{"compound": "O2 interstitial in amorphous In-Ga oxide with a cation ratio of In:Ga = 3:1", "system": "charge -2, as a peroxide ion, with O bonded to Ga at 1.87 Å, Ga at 2.27 Å, and O bonded to Ga at 1.95 Å, In at 2.26 Å, In at 2.42 Å", "method": "r2SCAN", "remark": "a learned potential made the glass", "O-O bond length [Å]": 1.501, "highest harmonic wavenumber of the defect's atoms, with the host held [cm-1]": 855, "mean Bader charge of that O [e]": -0.72}